B2MnO8Si2 (space group P-1, triclinic)
functional: r2SCAN+U
calculated band gap: 4.9 eV

Cu3GaO3 (space group R-3m, rhombohedral)
functional: r²SCAN
density ρ: 6.37 g/cm3
formation energy with respect to competing phases: 57 meV/atom
cohesive energy: 4.32 eV/atom
density of states at the Fermi level: 0.23 per eV per atom

Ga2IrO5 (space group P2/m, monoclinic)
functional: r²SCAN
density ρ: 7.66 g/cm3
formation energy with respect to competing phases: 60 meV/atom
cohesive energy: 4.98 eV/atom
density of states at the Fermi level: 0.16 per eV per atom

MnGaPo2 (space group P-3m1)
functional: r²SCAN
max. atomic moment: 4.28 Bohr magnetons
saturation magnetisation μ_0M_s: 0.00 T
absolute spin polarisation at the Fermi level: 0.00 %
energy gain of the FM state over the most stable alternative spin configuration: -271 meV per magnetic atom

H3IrSc (space group P-3m1, trigonal)
functional: r²SCAN
K0: 95 GPa

InSbSe (space group Pm, monoclinic)
functional: r2SCAN+rVV10
remark: the crystal is unstable
decomposition energy for Se(s) loss: 0.82 eV per Se atom

GaMoO4 (space group C2/m, monoclinic)
functional: r²SCAN
modulus of rigidity: 121 GPa
Young's modulus (Y): 310 GPa

Ra2PbMoO6 (space group C2/m)
functional: HSE
E_form: -2.1 eV/atom